Calculated properties

- monoclinic HAsTeO$_5$ (P2$_1$/c, No. 14): r2SCAN+rVV10 exfoliation energy 24.4 meV/Å², exfoliation energy 45 meV/atom, layer ionisation energy 8.04 eV